Calculated properties

Compound, Symmetry, Method, Average distance between Ru and its 4 nearest neighbours [angstrom], Average distance between Ag and its 4 nearest neighbours [angstrom]
YbAgRuSi2, "F222, No. 22", r2SCAN, 2.461, 2.461